First-principles data

RPBE//rev-vdW-DF2 run on the reaction SiCl3OH* → SiCl2OH* + Cl* on Si-terminated hexagonal MoSi2(10-11) (remark: not checked against measurements) finished: reaction energy at infinite separation of the adsorbed species = -0.46 eV
PBE0-D3(BJ) run on gaseous InCl2(OH) finished: molecular dipole moment = 1.34 D, HOMO energy, E_HOMO = -9.27 eV, calculated ε_LUMO − ε_HOMO = 6.64 eV, zero-point vibrational correction = 40.3 kJ mol⁻¹, S°(298 K) = 349 J/(mol K), harmonic IR peak position of the most intense band = 313 cm^-1
HSE06 run on monoclinic ZrO2 in P21/c, Os on Zr's site, in its lowest form at each charge (remark: the supercell may bias an open shell's anisotropy; not checked against measurements) finished: lowest eigenvalue of the elastic dipole tensor in charge state 0 (positive for lattice expansion) = -9.1 eV, middle principal value of the elastic dipole tensor P_ij at q = 0 (positive = expands the crystal) = -1.7 eV, highest principal component of the elastic dipole tensor, P_max (charge state 0, positive for expansion of the host) = 2.9 eV
r²SCAN run on β-Ga2O3 (C2/m) with Ce on 2.5% of the Ga sites (9.5×10²⁰ cm⁻³), periodic array of neutral dopants, site beside 6 O, at the undoped r2SCAN lattice, no spin-orbit coupling (remark: not checked against measurements; one dopant per cell can't show mixed charge states; dopant states pin the Fermi level, so the carrier count is an estimate) finished: number of conduction electrons per impurity atom = 0.30
HSE06 on r2SCAN+rVV10 geometries run on 5-layer stack of WSe2 in AbA BcB CaC AbA CaC stacking, stacking sequence read from the bottom up, capital letters denote anions (remark: not checked against measurements) finished: difference in mean electrostatic potential at the atomic sites (layer 2 minus layer 1, counted from the bottom) = -37.2 mV, difference in mean electrostatic potential at the atomic sites (layer 3 minus layer 2, counted from the bottom) = -45.9 mV, difference in mean electrostatic potential at the atomic sites (layer 4 minus layer 3, counted from the bottom) = -45.0 mV, difference in mean electrostatic potential at the atomic sites (layer 5 minus layer 4, counted from the bottom) = 35.9 mV
GGA-PBEsol run on rutile polymorph of TiO2, (100) film coherently strained to MoO2, space group C2 (remark: not checked against measurements) finished: strain-induced energy change ΔE from the zero-stress state = 150.4 meV per formula unit, mean in-plane stress (positive for tension) = -9.3 GPa, in-plane misfit strain from the basal lattice constant (tensile positive) = 5.49 %, in-plane film strain due to the mismatch in c (positive if tensile) = -5.65 %
rev-vdW-DF2//r2SCAN+rVV10 run on unpassivated Ru(0001) surface, reaction Cl* + SiH3* → SiH3Cl (ligand's removal by a reducing agent's fragment; following SiH3Cl → SiH3* + Cl*; the grafted Si is bonded to three Ru of the surface), 1.01 nm² slab cell (remark: not checked against measurements; other bonds change too) finished: activation barrier from the start of the path = 0.81 eV, activation energy of the reverse reaction starting from the adsorbed products = 0.11 eV
RPBE//rev-vdW-DF2 run on surface decomposition of Ni(CH2CHCH2)* to Ni* + CH2CHCH2* on the mixed Ni/Si termination of NiSi(111) (remark: this method puts whole depositions too far uphill) finished: reaction energy at infinite separation of the adsorbed species = -0.50 eV
BEEF-vdW on rescaled rev-vdW-DF2 geometries run on Mg in place of one Co atom 0.2 Å below the Al/Co-terminated CoAl(110) surface, Mg relaxes off the site (remark: the same calculation in rev-vdW-DF2 missed its lab check on pure metals) finished: E_f(Mg_Co) vs. solid Mg and FM bulk Co = 0.03 eV, segregation energy ΔE_seg referenced to a like site 4.1 Å beneath the surface (negative values favour this site) = -2.36 eV
r²SCAN run on amorphous oxide of In and Zn in the atomic ratio 1:3, In atom (bonded to 5 O; 3.83 Å from the defect) at interstitial H (charge -1; as H on metal; nearest metals Zn at 1.8 Å, Zn at 1.9 Å, In at 2.1 Å, Zn at 2.9 Å and Zn at 3.0 Å) (remark: such values missed their lab check, which had only other elements; a learned potential made the glass; usually not the lowest form at this charge) finished: QCC C_Q for In-115 = 68 MHz, quadrupolar asymmetry = 0.82
PBEsol ΔSCF on r2SCAN+rVV10 geometries run on clean AlN(10-10) surface, C atom (in C5H7O2; bonded to 3 H and C; C-C 1.53 Å) of reacted acetylacetone (enol) (split into C5H7O2 (on Al and N) and H (on N)), θ = 1.08 nm⁻² (remark: its lab check passed, but had no case like this; other products may be lower) finished: carbon 1s ionisation energy referred to the adsorbate-free surface's vacuum level after calibration against a single measured line = 288.72 eV
r2SCAN on r2SCAN+rVV10 geometries run on bare RuAl(110), S atom (in CH3S; bonded to C, and to 2 Ru of the surface) of reacted MeSH (split into CH3S (on Ru) and H (on Ru)), coverage 1.00 per nm² (remark: other products may be lower) finished: ground-state QTAIM charge of S = -0.31 e, QTAIM charge of S in the presence of the core hole, including the hole's charge = -0.33 e, Bader electrons gained by the adsorbate upon core-hole creation (overestimates the charge transfer) = 0.81